First-principles data

ordered Hf0.25Ti0.75Si [Pmc21, No. 26] | r2SCAN | calculated E_gap 0.0 eV
ZnAu3(11-20) surface [P-6m2, No. 187], 5.8 Å thick | HSEsol | calculated E_gap 0.0 eV